DFT results

According to r2SCAN, V_O near the a-SiO2/a-InGaZnO4 interface, model 2 (0.4 angstroms inside the SiO2 (amorphous) from interface 1) (remark: one site in one model; one charge is only metastable; includes a wider rearrangement of the stack; the same calculation in HSE06 missed its lab check) has a transition level above valence band of amorphous InGaZnO4 (0/-1) of 3.55 eV and a transition level above valence band of amorphous InGaZnO4 (0/-2) of 3.04 eV.